DFT results

CH2 on the (111) surface of iridium precovered with 2.9 CH2CHCH2 species per nm², lateral cell area: 1.03 nm² / optB88-vdW//rev-vdW-DF2 (remark: the same calculation in rev-vdW-DF2 missed its lab check on clean surfaces) / energy of formation from CH4(g) and H2(g): 0.72 eV